non-crystalline InGaZnO4, O atom (bonded to 2 In, 1 Ga and 1 Zn; 3.54 Å from the defect) at an O vacancy (charge 0; the missing O was bonded to 3 In and 1 Zn; nearest metals In at 1.3 Å, In at 2.1 Å, Zn at 2.2 Å, In at 2.9 Å and Ga at 3.0 Å); DFT (r2SCAN) (remark: such values missed their lab check; a learned potential made the glass); nuclear quadrupole coupling constant C_Q of ¹⁷O: 1.70 MHz; EFG tensor asymmetry: 0.71
amorphous In-Ga oxide (In:Ga = 1:1), O atom (bonded to 2 In and 1 Ga; 3.22 Å from the defect) at an O vacancy (charge 0; the missing O was bonded to 2 In and 1 Ga; nearest metals In at 1.6 Å, In at 1.8 Å, Ga at 2.2 Å, Ga at 3.6 Å and Ga at 3.7 Å); DFT (r2SCAN) (remark: such values missed their lab check; a learned potential made the glass); nuclear quadrupole coupling constant C_Q of ¹⁷O: 4.86 MHz; EFG tensor asymmetry: 0.55